Holes in La4N2S3 [C2/m] was studied in HSE06 + spin-orbit coupling, where its highest power factor over relaxation time (with a coefficient of at least 100 microvolt per K, 300 K) equals 7.9 ×10¹⁰ W/(m K² s).
Holes in Na₂N₂H₁₈B₁₂ [P-3m1] was studied in HSE06 + spin-orbit coupling (remark: The holes are so heavy that they may hop rather than move in bands, which the calculation assumes), where its highest power factor over relaxation time (300 K) equals 14 ×10¹⁰ W/(m K² s), its highest power factor over relaxation time (600 K) equals 14 ×10¹⁰ W/(m K² s) and its highest power factor over relaxation time (900 K) equals 14 ×10¹⁰ W/(m K² s).
Electrons in Bi₂CaBa₂ [Cmc2₁] was studied in HSE06 + spin-orbit coupling, where its highest power factor over relaxation time (300 K) equals 5.0 ×10¹⁰ W/(m K² s), its highest power factor over relaxation time (600 K) equals 13 ×10¹⁰ W/(m K² s) and its highest power factor over relaxation time (900 K) equals 21 ×10¹⁰ W/(m K² s).
Holes in CsSb₂S₄ [P-1] was studied in r²SCAN + spin-orbit coupling, where its highest power factor over relaxation time (900 K) equals 20 ×10¹⁰ W/(m K² s).
Within HSE06 + spin-orbit coupling, holes in Bi₂CaBa₃O₉ [P-3m1] is found to have a highest power factor over relaxation time (300 K) of 31 ×10¹⁰ W/(m K² s), a highest power factor over relaxation time (600 K) of 53 ×10¹⁰ W/(m K² s) and a highest power factor over relaxation time (900 K) of 61 ×10¹⁰ W/(m K² s).
Within HSE06 + spin-orbit coupling, holes in LiAlCl4 [P21/c] (remark: The holes are so heavy that they may hop rather than move in bands, which the calculation assumes) is found to have a highest power factor over relaxation time (600 K) of 7.9 ×10¹⁰ W/(m K² s) and a highest power factor over relaxation time (900 K) of 7.9 ×10¹⁰ W/(m K² s).
Holes in CaBi6O4(PO4)4 [P-1] was studied in r²SCAN + spin-orbit coupling (remark: The holes are so heavy that they may hop rather than move in bands, which the calculation assumes), where its highest power factor over relaxation time (600 K) equals 10 ×10¹⁰ W/(m K² s) and its highest power factor over relaxation time (900 K) equals 11 ×10¹⁰ W/(m K² s).
Within HSE06 + spin-orbit coupling, holes in WSe₂ [P6₃mc] is found to have a highest power factor over relaxation time (300 K) of 11 ×10¹⁰ W/(m K² s), a highest power factor over relaxation time (600 K) of 25 ×10¹⁰ W/(m K² s) and a highest power factor over relaxation time (900 K) of 38 ×10¹⁰ W/(m K² s).
Electrons in ordered MoSe₁.₅S₀.₅ [P-6m2] was studied in r²SCAN + spin-orbit coupling (remark: The undoped crystal's own electrons and holes change the coefficient by 10 μV/K or more up to 10¹⁸ per cm³ at 600 K and up to 10¹⁹ at 900 K, and the second set's often at heavier doping and lower temperature too. Those values hang on the gap, and on giving electrons and holes the same relaxation time. r2SCAN usually makes a gap too narrow), where its highest power factor over relaxation time (300 K) equals 4.3 ×10¹⁰ W/(m K² s), its highest power factor over relaxation time (600 K) equals 8.0 ×10¹⁰ W/(m K² s) and its highest power factor over relaxation time (900 K) equals 11 ×10¹⁰ W/(m K² s).
Within HSE06 + spin-orbit coupling, holes in Cs₂S₂O₈ [P2₁/c] (remark: The holes are so heavy that they may hop rather than move in bands, which the calculation assumes) is found to have a highest power factor over relaxation time (300 K) of 3.4 ×10¹⁰ W/(m K² s), a highest power factor over relaxation time (600 K) of 2.8 ×10¹⁰ W/(m K² s) and a highest power factor over relaxation time (900 K) of 2.2 ×10¹⁰ W/(m K² s).
Within r²SCAN + spin-orbit coupling, holes in Ga₄CdAs₄Se [R3m] (remark: The undoped crystal's own electrons and holes change the coefficient by 10 μV/K or more up to 10¹⁸ per cm³ at 900 K, and the second set's often at heavier doping and lower temperature too. Those values hang on the gap, and on giving electrons and holes the same relaxation time. r2SCAN usually makes a gap too narrow. HSE06 gives these bands a gap of 1.04 eV) is found to have a highest power factor over relaxation time (with a coefficient of at least 100 microvolt per K, 600 K) of 16 ×10¹⁰ W/(m K² s).
Within HSE06 + spin-orbit coupling, electrons in Bi₂Ge₂Se₅ [P-3m1] is found to have a highest power factor over relaxation time (600 K) of 19 ×10¹⁰ W/(m K² s) and a highest power factor over relaxation time (900 K) of 37 ×10¹⁰ W/(m K² s).
Within HSE06 + spin-orbit coupling, electrons in WMo2Te2Se4 [P3m1] is found to have a highest power factor over relaxation time (300 K) of 8.7 ×10¹⁰ W/(m K² s), a highest power factor over relaxation time (600 K) of 19 ×10¹⁰ W/(m K² s) and a highest power factor over relaxation time (900 K) of 29 ×10¹⁰ W/(m K² s).
Within HSE06 + spin-orbit coupling, electrons in LaY₃B₄O₁₂ [R32] is found to have a highest power factor over relaxation time (with a coefficient of at least 100 microvolt per K, 300 K) of 3.0 ×10¹⁰ W/(m K² s) and a highest power factor over relaxation time (with a coefficient of at least 100 microvolt per K, 600 K) of 7.4 ×10¹⁰ W/(m K² s).
Holes in HfFeIrAl [F-43m] was studied in HSE06 + spin-orbit coupling, where its highest power factor over relaxation time (300 K) equals 4.9 ×10¹⁰ W/(m K² s), its highest power factor over relaxation time (600 K) equals 16 ×10¹⁰ W/(m K² s) and its highest power factor over relaxation time (900 K) equals 37 ×10¹⁰ W/(m K² s).
Within HSE06 + spin-orbit coupling, electrons in CuCoZrS4 [Imma] is found to have a highest power factor over relaxation time (with a coefficient of at least 100 microvolt per K, 300 K) of 8.8 ×10¹⁰ W/(m K² s).
Within r²SCAN + spin-orbit coupling, holes in Y₄C₇ [P2₁/c] (remark: The undoped crystal's own electrons and holes change the coefficient by 10 μV/K or more up to 10¹⁹ per cm³ at 900 K, and the second set's often at heavier doping and lower temperature too. Those values hang on the gap, and on giving electrons and holes the same relaxation time. r2SCAN usually makes a gap too narrow. HSE06 gives these bands a gap of 1.19 eV) is found to have a highest power factor over relaxation time (600 K) of 19 ×10¹⁰ W/(m K² s) and a highest power factor over relaxation time (900 K) of 27 ×10¹⁰ W/(m K² s).
Holes in Bi₂Pb₂Se₅ [P-3m1] was studied in r²SCAN + spin-orbit coupling (remark: The undoped crystal's own electrons and holes change the coefficient by 10 μV/K or more up to 10¹⁸ per cm³ at 300 K, up to 10¹⁹ at 600 K and up to 10²⁰ at 900 K, and the second set's often at heavier doping and lower temperature too. Those values hang on the gap, and on giving electrons and holes the same relaxation time. r2SCAN usually makes a gap too narrow. HSE06 gives these bands a gap of 0.30 eV), where its highest power factor over relaxation time (600 K) equals 61 ×10¹⁰ W/(m K² s) and its highest power factor over relaxation time (900 K) equals 80 ×10¹⁰ W/(m K² s).
Within r²SCAN + spin-orbit coupling, holes in SnCuLa [P6₃/mmc] (remark: The undoped crystal's own electrons and holes change the coefficient by 10 μV/K or more up to 10²⁰ per cm³ at 300 K, up to 10²¹ at 600 K and up to 10²¹ at 900 K, and the second set's often at heavier doping and lower temperature too. Those values, of which some even have their sign reversed, hang on the overlap, and on giving electrons and holes the same relaxation time. r2SCAN can close a real gap. HSE06 gives these bands no gap) is found to have a highest power factor over relaxation time (900 K) of 0.82 ×10¹⁰ W/(m K² s).
Within HSE06 + spin-orbit coupling, holes in In₂Li₂SiS₆ [Cc] is found to have a highest power factor over relaxation time (600 K) of 22 ×10¹⁰ W/(m K² s) and a highest power factor over relaxation time (900 K) of 30 ×10¹⁰ W/(m K² s).
Within r²SCAN + spin-orbit coupling, electrons in Sn₂Bi₂Te₅ [P-3m1] (remark: The undoped crystal's own electrons and holes change the coefficient by 10 μV/K or more up to 10¹⁹ per cm³ at 300 K, up to 10²⁰ at 600 K and up to 10²⁰ at 900 K, and the second set's often at heavier doping and lower temperature too. Those values, of which some even have their sign reversed, hang on the overlap, and on giving electrons and holes the same relaxation time. r2SCAN can close a real gap. HSE06 gives these bands no gap) is found to have a highest power factor over relaxation time (600 K) of 27 ×10¹⁰ W/(m K² s) and a highest power factor over relaxation time (900 K) of 44 ×10¹⁰ W/(m K² s).
Within HSE06 + spin-orbit coupling, holes in InHgPSe [R3m] is found to have a highest power factor over relaxation time (300 K) of 6.9 ×10¹⁰ W/(m K² s), a highest power factor over relaxation time (600 K) of 25 ×10¹⁰ W/(m K² s) and a highest power factor over relaxation time (900 K) of 48 ×10¹⁰ W/(m K² s).
Electrons in BiSb₃Te₆ [Cm] was studied in r²SCAN + spin-orbit coupling (remark: The undoped crystal's own electrons and holes change the coefficient by 10 μV/K or more up to 10¹⁸ per cm³ at 300 K, up to 10¹⁹ at 600 K and up to 10²⁰ at 900 K, and the second set's often at heavier doping and lower temperature too. Those values, of which some even have their sign reversed, hang on the gap, and on giving electrons and holes the same relaxation time. r2SCAN usually makes a gap too narrow. HSE06 gives these bands a gap of 0.12 eV), where its highest power factor over relaxation time (with a coefficient of at least 100 microvolt per K, 300 K) equals 6.8 ×10¹⁰ W/(m K² s) and its highest power factor over relaxation time (with a coefficient of at least 100 microvolt per K, 900 K) equals 31 ×10¹⁰ W/(m K² s).
Within HSE06 + spin-orbit coupling, electrons in half-Heusler SnPtTi is found to have a highest power factor over relaxation time (300 K) of 14 ×10¹⁰ W/(m K² s), a highest power factor over relaxation time (600 K) of 43 ×10¹⁰ W/(m K² s) and a highest power factor over relaxation time (900 K) of 67 ×10¹⁰ W/(m K² s).